Computed values

## HfZrTiNb (P4mm, no. 99)
r2SCAN meta-GGA results
Nb 4d electron count per atom (filled states): 4.5
centre of gravity of the occupied Nb 4d states with respect to the Fermi energy: -1.64 eV

## Ba4RhTi3O12 (P3m1)
r2SCAN meta-GGA results
O 2p electron count per atom (filled states): 5.1
centre of gravity of the occupied O 2p states with respect to the Fermi energy: -3.02 eV

## C₇H₅N₃O (P2₁/c, no. 14)
r2SCAN+rVV10 results
N 2p electron count per atom (filled states): 3.3
normalized first moment of the occupied N 2p projected density of states about the VBM: -3.80 eV

## PdCrS₂ (P6₃/mmc, no. 194)
r2SCAN meta-GGA results
Pd 4d electron count per atom (filled states): 9.2
centre of gravity of the occupied Pd 4d states with respect to the Fermi energy: -2.26 eV
Cr 3d electron count per atom (filled states): 5.0
centre of gravity of the occupied Cr 3d states with respect to the Fermi energy: -2.96 eV
S 3p electron count per atom (filled states): 4.4
centre of gravity of the occupied S 3p states with respect to the Fermi energy: -4.55 eV

## YFeRu (Imma, no. 74)
r2SCAN meta-GGA results
Y 4d electron count per atom (filled states): 2.2
centre of gravity of the occupied Y 4d states with respect to the Fermi energy: -2.13 eV
Fe 3d electron count per atom (filled states): 6.6
centre of gravity of the occupied Fe 3d states with respect to the Fermi energy: -2.72 eV
Ru 4d electron count per atom (filled states): 7.4
centre of gravity of the occupied Ru 4d states with respect to the Fermi energy: -2.29 eV

## CuCo₃Sn₂S₈ (Imm2, no. 44)
r2SCAN meta-GGA results
Cu 3d electron count per atom (filled states): 9.7
centre of gravity of the occupied Cu 3d states with respect to the Fermi energy: -2.27 eV
Co 3d electron count per atom (filled states): 7.6
centre of gravity of the occupied Co 3d states with respect to the Fermi energy: -2.11 eV
Sn 5s electron count per atom (filled states): 1.2
centre of gravity of the occupied Sn 5s states with respect to the Fermi energy: -8.68 eV

## Cs4KLiFe2F12 (R-3m)
r2SCAN+U results
Cs 5p electron count per atom (filled states): 6.0
normalized first moment of the occupied Cs 5p projected density of states about the VBM: -5.16 eV
K 3p electron count per atom (filled states): 6.0
normalized first moment of the occupied K 3p projected density of states about the VBM: -10.04 eV
Fe 3d electron count per atom (filled states): 5.5
normalized first moment of the occupied Fe 3d projected density of states about the VBM: -4.89 eV

## Au₂InAl (R3̄m, no. 166)
r2SCAN meta-GGA results
Al 3p electron count per atom (filled states): 2.1
centre of gravity of the occupied Al 3p states with respect to the Fermi energy: -4.31 eV

## Tl₂Sn₂Se₃ (C2/m, no. 12)
r2SCAN+rVV10 results
Tl 6s electron count per atom (filled states): 1.8
centre of gravity of the occupied Tl 6s states with respect to the Fermi energy: -5.54 eV
Tl 6p electron count per atom (filled states): 1.2
Sn 5s electron count per atom (filled states): 1.8
centre of gravity of the occupied Sn 5s states with respect to the Fermi energy: -6.45 eV
Sn 5p electron count per atom (filled states): 1.8

## Y5Co5Ga (Cmcm)
r2SCAN meta-GGA results
Ga 4p electron count per atom (filled states): 2.6
centre of gravity of the occupied Ga 4p states with respect to the Fermi energy: -2.62 eV

## YbNiGe₂ (Immm, no. 71)
r2SCAN meta-GGA results
Yb 5d electron count per atom (filled states): 2.1
centre of gravity of the occupied Yb 5d states with respect to the Fermi energy: -4.11 eV
Yb 4f electron count per atom (filled states): 13.7
centre of gravity of the occupied Yb 4f states with respect to the Fermi energy: -0.31 eV
Ni 3d electron count per atom (filled states): 8.9
centre of gravity of the occupied Ni 3d states with respect to the Fermi energy: -2.22 eV

## Ca₂Pt₂InGe₃ (Cm, no. 8)
r2SCAN meta-GGA results
Pt 5d electron count per atom (filled states): 9.1
centre of gravity of the occupied Pt 5d states with respect to the Fermi energy: -3.86 eV
In 5s electron count per atom (filled states): 1.3
centre of gravity of the occupied In 5s states with respect to the Fermi energy: -5.79 eV
In 5p electron count per atom (filled states): 2.3
centre of gravity of the occupied In 5p states with respect to the Fermi energy: -3.33 eV

## LaPd₄GaAl₂ (R3̄m, no. 166)
r2SCAN meta-GGA results
La 5d electron count per atom (filled states): 2.0
centre of gravity of the occupied La 5d states with respect to the Fermi energy: -2.00 eV
La 4f electron count per atom (filled states): 0.2
centre of gravity of the occupied La 4f states with respect to the Fermi energy: -1.89 eV
Pd 4d electron count per atom (filled states): 9.3
centre of gravity of the occupied Pd 4d states with respect to the Fermi energy: -3.76 eV

## Pd₅PtSn₄ (Immm, no. 71)
r2SCAN meta-GGA results
Pd 4d electron count per atom (filled states): 9.4
centre of gravity of the occupied Pd 4d states with respect to the Fermi energy: -3.09 eV
Pt 5d electron count per atom (filled states): 9.1
centre of gravity of the occupied Pt 5d states with respect to the Fermi energy: -4.05 eV
Sn 5s electron count per atom (filled states): 1.4
centre of gravity of the occupied Sn 5s states with respect to the Fermi energy: -7.95 eV

## Pd₄Cu₂Au₅ (C2/m, no. 12)
r2SCAN meta-GGA results
Pd 4d electron count per atom (filled states): 9.4
centre of gravity of the occupied Pd 4d states with respect to the Fermi energy: -2.26 eV
Cu 3d electron count per atom (filled states): 9.8
centre of gravity of the occupied Cu 3d states with respect to the Fermi energy: -2.09 eV
Au 5d electron count per atom (filled states): 9.7
centre of gravity of the occupied Au 5d states with respect to the Fermi energy: -4.16 eV

## tetragonal double perovskite Ba₂YTaO₆
r2SCAN meta-GGA results
O 2p electron count per atom (filled states): 5.1
normalized first moment of the occupied O 2p projected density of states about the VBM: -1.63 eV

## Pd7InAs2Te2 (I4/mmm)
r2SCAN meta-GGA results
Pd 4d electron count per atom (filled states): 9.2
centre of gravity of the occupied Pd 4d states with respect to the Fermi energy: -3.21 eV
In 5s electron count per atom (filled states): 1.2
centre of gravity of the occupied In 5s states with respect to the Fermi energy: -5.91 eV
In 5p electron count per atom (filled states): 2.0
centre of gravity of the occupied In 5p states with respect to the Fermi energy: -3.70 eV

## Pb₄P₆N₁₂S (I4̄3m, no. 217)
r2SCAN meta-GGA results
Pb 6s electron count per atom (filled states): 2.0
normalized first moment of the occupied Pb 6s projected density of states about the VBM: -5.95 eV
Pb 6p electron count per atom (filled states): 1.1
normalized first moment of the occupied Pb 6p projected density of states about the VBM: -3.35 eV
P 3p electron count per atom (filled states): 1.4
normalized first moment of the occupied P 3p projected density of states about the VBM: -7.65 eV

## Y₂IrCu₃Ga₄ (P4̄m2, no. 115)
r2SCAN meta-GGA results
Ga 4s electron count per atom (filled states): 1.2
centre of gravity of the occupied Ga 4s states with respect to the Fermi energy: -6.91 eV
Ga 4p electron count per atom (filled states): 2.5
centre of gravity of the occupied Ga 4p states with respect to the Fermi energy: -3.10 eV

## ZnCrSiO5 (P-1)
r2SCAN+U results
Zn 3d electron count per atom (filled states): 9.9
normalized first moment of the occupied Zn 3d projected density of states about the VBM: -4.63 eV
Cr 3d electron count per atom (filled states): 3.9
normalized first moment of the occupied Cr 3d projected density of states about the VBM: -3.17 eV
Si 3p electron count per atom (filled states): 0.9
normalized first moment of the occupied Si 3p projected density of states about the VBM: -4.75 eV

## BaMg₉In₃ (C2/m, no. 12)
r2SCAN meta-GGA results
Ba 5p electron count per atom (filled states): 6.0
centre of gravity of the occupied Ba 5p states with respect to the Fermi energy: -13.79 eV
In 5s electron count per atom (filled states): 1.6
centre of gravity of the occupied In 5s states with respect to the Fermi energy: -5.67 eV
In 5p electron count per atom (filled states): 3.5
centre of gravity of the occupied In 5p states with respect to the Fermi energy: -2.58 eV

## La₂PtCu₃Ga₄ (P4̄m2, no. 115)
r2SCAN meta-GGA results
Cu 3d electron count per atom (filled states): 9.7
centre of gravity of the occupied Cu 3d states with respect to the Fermi energy: -3.27 eV
Ga 4s electron count per atom (filled states): 1.2
centre of gravity of the occupied Ga 4s states with respect to the Fermi energy: -6.43 eV
Ga 4p electron count per atom (filled states): 2.3
centre of gravity of the occupied Ga 4p states with respect to the Fermi energy: -2.64 eV

## SrLaMo₂O₈ (I4̄, no. 82)
r2SCAN+U results
La 5d electron count per atom (filled states): 1.1
normalized first moment of the occupied La 5d projected density of states about the VBM: -5.23 eV
La 4f electron count per atom (filled states): 0.2
normalized first moment of the occupied La 4f projected density of states about the VBM: -4.19 eV
Mo 4d electron count per atom (filled states): 3.5
normalized first moment of the occupied Mo 4d projected density of states about the VBM: -6.06 eV

## Y2CuGa (P4/mmm)
r2SCAN meta-GGA results
Y 4d electron count per atom (filled states): 2.1
centre of gravity of the occupied Y 4d states with respect to the Fermi energy: -2.03 eV
Cu 3d electron count per atom (filled states): 9.7
centre of gravity of the occupied Cu 3d states with respect to the Fermi energy: -3.14 eV
Ga 4s electron count per atom (filled states): 1.2
centre of gravity of the occupied Ga 4s states with respect to the Fermi energy: -6.33 eV